compound & space group & method & remark & result \\
\hline
Hf-Ti compound HfTi & #63 & r²SCAN & - & elastic modulus c$_{11}$ 231 GPa; elastic modulus c$_{12}$ 50.8 GPa; elastic modulus c$_{13}$ 62.5 GPa; elastic modulus c$_{22}$ 190 GPa; elastic modulus c$_{23}$ 81.2 GPa; elastic modulus c$_{33}$ 173 GPa \\
SrFeSbO$_5$ & #15 & r2SCAN+U & elastically unstable & elastic modulus c$_{11}$ 153 GPa; elastic modulus c$_{12}$ 71.4 GPa; elastic modulus c$_{13}$ 66.8 GPa; elastic modulus c$_{22}$ 249 GPa; elastic modulus c$_{23}$ 87.8 GPa; elastic modulus c$_{33}$ 214 GPa \\
Sn$_2$OF$_2$ & #12 & r2SCAN+rVV10 & - & elastic modulus c$_{46}$ 2.0 GPa \\
Ba2MgPt2In3 & Cm & r²SCAN & - & elastic modulus c$_{11}$ 46.3 GPa; elastic modulus c$_{12}$ 33.0 GPa; elastic modulus c$_{13}$ 27.1 GPa; elastic modulus c$_{22}$ 93.2 GPa; elastic modulus c$_{23}$ 53.7 GPa; elastic modulus c$_{33}$ 88.3 GPa \\